formula, space group, functional, remark, result
AgZnInTe3, C222, G0W0 with the Wannier-Mott model (from r2SCAN), with the binding by the Wannier-Mott model, theoretical optical bandgap at the G0W0/BSE level 1.04 eV; lowest G₀W₀-BSE excitation energy at Q = 0 1.04 eV
magnesium metaborate, I4̄, G0W0 with the Bethe-Salpeter equation (from r2SCAN), "estimated for the indirect exciton, with the direct one at 9.81 eV", theoretical optical bandgap at the G0W0/BSE level 9.51 eV
As₂BRb₃, C2/c, G0W0 with the Bethe-Salpeter equation (from r2SCAN), "estimated for the indirect exciton, with the direct one at 2.46 eV", theoretical optical bandgap at the G0W0/BSE level 2.08 eV